Computed values

Formula & Space group & Case & Method & Remark & Result & observed \\
\hline
Al₃ScO₆ & R3̄ & - & MACE-MPA-0 (machine-learned potential) & - & G_H 75.78 GPa; E_VRH 200.4 GPa; second-order elastic constant C11 289.3 GPa; second-order elastic constant C12 139.1 GPa; second-order elastic constant C13 142.3 GPa; second-order elastic constant C33 267.1 GPa & - \\
Sc3HfZn4 & P4/mmm & - & MACE-MPA-0 (machine-learned potential) & - & G_H 43.26 GPa; E_VRH 107.6 GPa; second-order elastic constant C11 96.57 GPa; second-order elastic constant C12 53.45 GPa; second-order elastic constant C13 57.21 GPa; second-order elastic constant C33 101.0 GPa & - \\
SnTe2 & Pa-3 & - & PET-OMat-S (machine-learned potential) & - & G_H 5.55 GPa; E_VRH 15.68 GPa; second-order elastic constant C11 37.94 GPa; second-order elastic constant C12 26.39 GPa; second-order elastic constant C44 5.40 GPa; ν (Hill average) 0.414 & - \\
D022 TiAl₃ & - & - & EAM (force field) & doubtful: it relaxed to a cell whose proportions differ from the given one's by over 8% & G_H 20.40 GPa; E_VRH 53.69 GPa; second-order elastic constant C11 71.79 GPa; second-order elastic constant C12 44.24 GPa; second-order elastic constant C13 37.27 GPa; second-order elastic constant C33 60.50 GPa & shear modulus = 93 GPa (tI8, polycrystal, average of single-crystal constants), Young's modulus = 220 GPa (nanoindentation), C11 = 217.7 GPa (tetragonal, single crystal), C12 = 57.7 GPa (tetragonal, single crystal), C13 = 45.5 GPa (tetragonal, single crystal), C33 = 217.5 GPa (tetragonal, single crystal) \\
NaTbO₂ & R3̄m & - & MACE-MPA-0 (machine-learned potential) & - & G_H 51.94 GPa; E_VRH 128.4 GPa; second-order elastic constant C11 206.5 GPa; second-order elastic constant C12 53.62 GPa; second-order elastic constant C13 30.66 GPa; second-order elastic constant C33 119.7 GPa & - \\
Sc3CrN4 & P2/c & - & PET-OMat-S (machine-learned potential) & not the ground state & G_H 148.3 GPa; E_VRH 360.5 GPa; ν (Hill average) 0.215; polycrystalline longitudinal elastic wave velocity v_l 9.349 km s⁻¹; transverse sound velocity v_t of the polycrystalline aggregate 5.631 km s⁻¹; Debye temperature Θ_D from the average sound velocity 839.2 K & - \\
MnIrCoSn & F4̄3m & - & PET-OMat-S (machine-learned potential) & - & G_H 68.73 GPa; E_VRH 182.6 GPa; second-order elastic constant C11 230.8 GPa; second-order elastic constant C12 149.9 GPa; second-order elastic constant C44 98.00 GPa; ν (Hill average) 0.328 & - \\
Ba₂CaSb₂ & P3̄m1 & constrained to the Ba₂SrSb₂ lattice & DFT-PBEsol & - & G_H 8.13 GPa; E_VRH 22.01 GPa; second-order elastic constant C11 37.44 GPa; second-order elastic constant C12 25.51 GPa; second-order elastic constant C13 12.94 GPa & - \\
NiCrSb₂ & P6₃/mmc & constrained to the NiWSb₂ lattice & MACE-MPA-0 (machine-learned potential) & - & G_H 24.39 GPa; E_VRH 64.43 GPa; second-order elastic constant C11 81.36 GPa; second-order elastic constant C12 37.98 GPa; second-order elastic constant C13 57.53 GPa; second-order elastic constant C33 75.77 GPa & - \\
MgHgZn₄Te₆ & P3m1 & - & PET-OMat-S+D3(BJ) (machine-learned potential) & - & G_H 16.95 GPa; E_VRH 45.01 GPa; second-order elastic constant C11 65.84 GPa; second-order elastic constant C12 34.40 GPa; second-order elastic constant C13 26.20 GPa; second-order elastic constant C33 87.57 GPa & - \\
SrZrIrAl & F4̄3m & - & WC & - & G_H 24.70 GPa; E_VRH 69.11 GPa; second-order elastic constant C11 167.1 GPa; second-order elastic constant C12 87.88 GPa; second-order elastic constant C44 17.83 GPa & - \\
CdHg4SeTe4 & Imm2 & - & PET-OMAD-S (machine-learned potential) & - & G_H 12.03 GPa; E_VRH 32.93 GPa; ν (Hill average) 0.369; polycrystalline longitudinal elastic wave velocity v_l 2.779 km s⁻¹; transverse sound velocity v_t of the polycrystalline aggregate 1.268 km s⁻¹; Debye temperature Θ_D from the average sound velocity 132.1 K & - \\
RbInBiH & P3m1 & - & SG4 & - & G_H 11.03 GPa; E_VRH 27.76 GPa; second-order elastic constant C11 50.80 GPa; second-order elastic constant C12 19.51 GPa; second-order elastic constant C13 10.07 GPa; second-order elastic constant C33 18.12 GPa & - \\
SrSnP₂O₈ & C2/m & - & SevenNet-l3i5 (machine-learned potential) & - & G_H 40.61 GPa; E_VRH 100.9 GPa; ν (Hill average) 0.243; polycrystalline longitudinal elastic wave velocity v_l 5.514 km s⁻¹; transverse sound velocity v_t of the polycrystalline aggregate 3.214 km s⁻¹; Debye temperature Θ_D from the average sound velocity 440.9 K & - \\
Hf₂Zr₅C₃N₄ & R3m & - & PET-OMat-S (machine-learned potential) & - & G_H 149.8 GPa; E_VRH 370.1 GPa; second-order elastic constant C11 431.6 GPa; second-order elastic constant C12 130.3 GPa; second-order elastic constant C13 142.0 GPa; second-order elastic constant C33 406.7 GPa & - \\
YGeTaO6 & P312 & - & SevenNet-l3i5 (machine-learned potential) & - & G_H 67.83 GPa; E_VRH 177.2 GPa; second-order elastic constant C11 287.4 GPa; second-order elastic constant C12 131.8 GPa; second-order elastic constant C13 100.5 GPa; second-order elastic constant C33 181.8 GPa & - \\